DFT results

r2SCAN run on D8m pentavanadium trisilicide, dilute B_Si finished: solution energy referenced to the solute chemical potential at saturation = 0.74 eV, solute relaxation volume = -7.2 Å³ per solute atom
r2SCAN run on La3In4Ge [I4/mcm], dilute Sr solute (remark: it replaces La) finished: solution energy referenced to the solute chemical potential at saturation = 0.71 eV, solute relaxation volume = 4.8 Å³ per solute atom